[PBEsol] perovskite-phase SrTiO3 with Ca occupying 4 of the Sr sites and Hf occupying 4 of the Ti sites in 8 formula units, one special quasirandom structure, stress-free geometry, space group P1, pseudocubic a ≤ b ≤ c, mechanically clamped single domain at 0 K (remark: the same calculation in r2SCAN+rVV10 missed its lab check; the perovskite cell's tilts and polarity may come from its cation order; the cell is polar, so this may be a frozen ferroelectric's response; omits the quantum motion that keeps real SrTiO3 non-polar): smallest eigenvalue of the static dielectric tensor = 47.1, intermediate principal component of the diagonalized static dielectric tensor = 53.1, maximum principal static relative permittivity = 79.8